Rb2K2HgP2 (R-3m) / BEEF-vdW / electron effective mass: 0.28 m_0
Cu4Hg2SiGeS8 (Amm2) / DFT (PBEsol) (remark: doubtful: the gap is so narrow that the bands may be inverted) / electron effective mass: 0.07 m_0
wadsleyite (magnesium orthosilicate) (Imma), (001)-plane biaxial strain: +2.4% / DFT (r2SCAN) / electron effective mass: 0.39 m_0
Mg2STe (I-42d) / hybrid DFT (HSE06) / electron effective mass: 0.21 m_0